When the reaction Ru(EtCp)(dmpd) → Ru(EtCp)* + dmpd* (Ru(EtCp)(dmpd) = (2,4-dimethylpentadienyl)(ethylcyclopentadienyl)ruthenium) on bare Co(0001) slab (0.84 nm² cell, gas at 10 Pa) is calculated with transition-state theory on rev-vdW-DF2//r²SCAN+rVV10 (remark: this method missed its lab check on sticking probabilities; a lower, reacted state exists; crowded by its periodic images; the product can fall back, so it assumes a further step that takes 1 s; with estimated vibrations), the log10 of the site-normalized net reaction rate in s⁻¹ at 150 °C, with competing channels neglected is 3.8, the log10 of the site-normalized net reaction rate in s⁻¹ at 250 °C, with competing channels neglected is 2.9, the log10 of the site-normalized net reaction rate in s⁻¹ at 350 °C, with competing channels neglected is 1.9 and the log10 of the site-normalized net reaction rate in s⁻¹ at 450 °C, with competing channels neglected is -0.2.

We ran transition-state theory on r²SCAN+rVV10 on MoO2Cl2 adsorbed on a full inhibitor layer of 3-hexyne (bound by hexyne + H* → C6H11*; 2.5 per nm²), less one molecule per cell, on a-HfO2 with a surface OH coverage of 6.7 per nm² (1.19 nm² cell, gas at 10 Pa) (remark: not checked against measurements; one patch of a glass that a learned potential made; with estimated vibrations) and found that its log10 of the equilibrium fractional coverage by the intact molecule at 400 °C, ignoring reactions is -7.0.

When (1,3-cyclohexadiene)(p-cymene)ruthenium adsorbed on amorphous MoO3 with 4.1 OH/nm² (model of the native oxide on Mo) (1.46 nm² cell) is calculated with rev-vdW-DF2//r²SCAN+rVV10 (remark: not checked against measurements; one patch of a glass that a learned potential made), the adsorption energy for molecular (undissociated) adsorption, negative if favourable is -1.59 eV.

When the reaction O-H* + CoCp(CO)2 → O-Co(CO)2* + CpH (CoCp(CO)2 = dicarbonyl(cyclopentadienyl)cobalt) at a full inhibitor layer of (dimethylamino)trimethylsilane (bound by SiMe3(NMe2) + H* → SiC3H9* + C2H7N; 2.8 per nm²), less one molecule per cell, on a-SiO2 with a surface OH coverage of 4.1 per nm² (1.45 nm² cell, gas at 10 Pa) is calculated with transition-state theory on ωB97M-V//r²SCAN+rVV10 (remark: not checked against measurements; one patch of a glass that a learned potential made; the slab has a lower form; with estimated vibrations), the log10 of the forward rate constant from the adsorbed state (s⁻¹) at 250 °C is -10.9.

When MoCl5 adsorbed on GaN(0001) fully covered by OH and H2O in a 3:1 ratio, one per top Ga site (1.05 nm² cell) is calculated with transition-state theory on HSE06-D3(BJ)//r²SCAN+rVV10 (remark: not checked against measurements; a lower, reacted state exists; includes a surface proton's move; the polar slab has an unscreened field; the slab has a lower form), the Arrhenius parameter Ea of molecular desorption at 250 °C is 2.17 eV, the log10 of the rate constant for non-dissociative desorption in s⁻¹ at 150 °C is -6.0, the log10 of the rate constant for non-dissociative desorption in s⁻¹ at 250 °C is -1.1, the log10 of the rate constant for non-dissociative desorption in s⁻¹ at 350 °C is 2.3 and the log10 of the rate constant for non-dissociative desorption in s⁻¹ at 450 °C is 4.7.

We ran transition-state theory on HSE06-D3(BJ)//r²SCAN+rVV10 on the reaction O-[C6H11]* + HfCl4 → O-HfCl3* + [C6H11]Cl at a full inhibitor layer of 3-hexyne (bound by hexyne + H* → C6H11*; 2.8 per nm²) on Cu2O(100) with bridging OH at an areal density of 5.6/nm², standing in for copper's native oxide (1.43 nm² cell, gas at 10 Pa) (remark: not checked against measurements; a higher saddle may lie on the way; an unconfirmed saddle; with estimated vibrations) and found that its log10 of the forward rate constant from the adsorbed state (s⁻¹) at 250 °C is -21.3.

We ran optB88-vdW//r²SCAN+rVV10 on bis(ethylcyclopentadienyl)ruthenium adsorbed on a full inhibitor layer of 1-octanethiol (bound by OctSH → C8H17S* + ½ H2; 5.7 per nm²) on bare Ru(0001) slab (1.57 nm² cell) (remark: not checked against measurements) and found that its adsorption energy for molecular (undissociated) adsorption, negative if favourable is -0.61 eV.

We ran r²SCAN+rVV10 on a full inhibitor layer of butanethiol (bound by BuSH → C4H9S* + ½ H2) on bare Rh(111) (0.99 nm² cell, 7.0 molecules per nm²) and found that its mean d_S-Rh at the adsorbate-surface interface is 2.40 angstrom, its mean Bader (QTAIM) charge of a molecule's largest adsorbed fragment is -0.20 e and its difference in cell dipole moment, inhibited minus uninhibited surface (positive if its positive end points outward) is 1.18 e Å.

When the reaction N-H* + MoO2Cl2 → N-MoOCl2(OH)* on (NH2 + H)/Si(100)-(2×1) (1 NH2 and 1 H per dimer, all NH2 on the same side of the row) (1.18 nm² cell) is calculated with rev-vdW-DF2//r²SCAN+rVV10 (remark: r2SCAN+rVV10 missed its lab check on barriers; a spin crossing wasn't calculated; other bonds change too; the saddle may be that of another motion), the reaction barrier from the adsorbed state is 0.49 eV, the transition-state energy relative to the separated reactants is -0.60 eV and the largest barrier from any local minimum along the path is 1.38 eV.

We ran transition-state theory on optB88-vdW//r²SCAN+rVV10 on the reaction O-H* + Mo(NtBu)2(NMe2)2 → O-Mo(NtBu)2(NMe2)* + HNMe2 (Mo(NtBu)2(NMe2)2 = bis(tert-butylimido)bis(dimethylamido)molybdenum) on OH-covered wurtzite CoO(0001) (5.7 bridging OH/nm²) as a model for the native oxide on Co (1.40 nm² cell, gas at 10 Pa) (remark: r2SCAN+rVV10 missed its lab check on sticking probabilities; this method nearly closes the oxide's gap) and found that its log10 of the site-normalized net reaction rate in s⁻¹ at 150 °C, with competing channels neglected is 4.2, its log10 of the site-normalized net reaction rate in s⁻¹ at 250 °C, with competing channels neglected is 4.1, its log10 of the site-normalized net reaction rate in s⁻¹ at 350 °C, with competing channels neglected is 4.1 and its log10 of the site-normalized net reaction rate in s⁻¹ at 450 °C, with competing channels neglected is 3.9.

We ran transition-state theory on optB88-vdW//r²SCAN+rVV10 on H2 adsorbed on AlN(0001) (3 NH2 + 1 NH3 on every four surface Al atoms) with the surface product of N-H* + MoO2Br2 → N-MoO2Br* + HBr (1.00 nm² cell, gas at 10 Pa) (remark: not checked against measurements; the polar slab has an unscreened field; the precursor's own reaction is doubtful) and found that its log10 of the equilibrium fractional coverage by the intact molecule at 250 °C, ignoring reactions is -7.3.

We ran transition-state theory on HSE06-D3(BJ)//r²SCAN+rVV10 on the reaction Ru(C6H6)(chd·H)* + H2 → RuH(C6H6)* + chd·H2 on amorphous WO3 with 4.1 OH per nm² (a model of tungsten's native oxide), carrying the product of O-H* + Ru(C6H6)(chd) → O-Ru(C6H6)(chd·H)* (1.46 nm² cell, gas at 10 Pa) (remark: not checked against measurements; a lower path may exist; one patch of a glass that a learned potential made; with estimated vibrations) and found that its log10 of the forward rate constant from the adsorbed state (s⁻¹) at 250 °C is 6.9.

When Si2Cl6 adsorbed on a full inhibitor layer of aniline (bound by aniline → C6H6N* + ½ H2; 4.5 per nm²) on bare TiN(100) slab (1.78 nm² cell) is calculated with r²SCAN+rVV10 (remark: not checked against measurements; its electronic state is in doubt), the adsorption energy for molecular (undissociated) adsorption, negative if favourable is -0.40 eV.

When bis(ethylbenzene)molybdenum adsorbed on bare Cu(111) (1.48 nm² cell, gas at 10 Pa) is calculated with transition-state theory on r²SCAN+rVV10 (remark: a structure isn't fully relaxed; crowded by its periodic images; the adsorbed molecule is an ion), the log10 of the equilibrium fractional coverage by the intact molecule at 250 °C, ignoring reactions is 0.0.

We ran r²SCAN+rVV10 on the reaction LaCp3 → C15H14La* + H* (by C-H scission; LaCp3 = tris(cyclopentadienyl)lanthanum) at a full inhibitor layer of (dimethylamino)trimethylsilane (bound by SiMe3(NMe2) → SiC5H14N* + ½ H2; 2.0 per nm²), less one molecule per cell, on bare W(110) slab (1.48 nm² cell) (remark: an unconfirmed saddle) and found that its Bader net atomic charge of the reacting W at the saddle point is 0.02 e, its Bader net atomic charge of the reacting C at the saddle point is -0.26 e and its Bader net atomic charge of the reacting H at the saddle point is -0.02 e.

We ran RPBE//r²SCAN+rVV10 on the reaction RuCpEt(CO)2 → C9H9O2Ru* + H* (by C-H scission, on the surface's metal atoms; RuCpEt(CO)2 = dicarbonyl(cyclopentadienyl)(ethyl)ruthenium) on distorted cubic TaN(100), bare (1.54 nm² cell) (remark: r2SCAN+rVV10 missed its lab check on barriers; a structure isn't fully relaxed; its electronic state is in doubt; the ideal slab's distortion is peculiar to this cell) and found that its reaction barrier from the adsorbed state is 1.56 eV and its transition-state energy relative to the separated reactants is 1.02 eV.

We ran rev-vdW-DF2//r²SCAN+rVV10 on the reaction N-H* + HfCp(NMe2)3 → N-Hf(C5H5)(NMe2)2* + HNMe2 (HfCp(NMe2)3 = (cyclopentadienyl)tris(dimethylamido)hafnium) at a full inhibitor layer of octylphosphonic acid (bound by OctPO3H2 + NH2* → PC8H18O3* + NH3; 4.3 per nm²) on a-Si3N4 slab terminated by NH2 (4.3 nm⁻²) and NH (4.3 nm⁻²) (1.16 nm² cell) (remark: not checked against measurements; from a constrained structure, not a true saddle; its edge-sharing tetrahedra may be unusually reactive; one patch of a glass that a learned potential made; other bonds change too; the slab has a lower form) and found that its transition-state energy relative to the separated reactants is 14.32 eV, its reaction barrier from the adsorbed state is 14.87 eV and its transition-state energy difference between the inhibited and uninhibited surfaces (inhibited − uninhibited, each at its best site) is 14.62 eV.

We ran r²SCAN+rVV10 on methoxo(methyl)bis(methylcyclopentadienyl)hafnium adsorbed on amorphous Al2O3 with 7.2 F per nm² (2.22 nm² cell) (remark: one patch of a glass that a learned potential made; the slab has a lower form) and found that its change in the cell's dipole moment on adsorption (positive if its positive end points outward) is 1.10 e Å, its ΔZPE for adsorption is 0.11 eV and its adsorption entropy ΔS_ads at 250 °C and 1 bar, harmonic approximation is -244 J/(mol K).

We ran transition-state theory on optB88-vdW//r²SCAN+rVV10 on bis(ethylcyclopentadienyl)ruthenium adsorbed on a full inhibitor layer of aniline (bound by aniline + OH* → C6H6N* + H2O; 4.9 per nm²), less one molecule per cell, on hydroxylated wurtzite ZnO(0001) (5.6 bridging OH/nm²) (1.44 nm² cell) (remark: not checked against measurements; the polar slab has an unscreened field; with estimated vibrations) and found that its Arrhenius parameter Ea of molecular desorption at 250 °C is 0.78 eV, its log10 of the rate constant for non-dissociative desorption in s⁻¹ at 150 °C is 8.9, its log10 of the rate constant for non-dissociative desorption in s⁻¹ at 250 °C is 10.7 and its log10 of the rate constant for non-dissociative desorption in s⁻¹ at 350 °C is 11.9.

When the reaction Ru(C5H5)* + H2 → RuH* + CpH on a-Ta2O5 with 4.7 OH nm⁻², bearing O-Ru(C5H5)* from O-H* + RuCp2 → O-Ru(C5H5)* + CpH (1.27 nm² cell) is calculated with ωB97M-V//r²SCAN+rVV10 (remark: not checked against measurements; from a constrained structure, not a true saddle; one patch of a glass that a learned potential made; the reference surface relaxed to a lower form; the slab has a lower form), the transition-state energy relative to the separated reactants is 0.35 eV.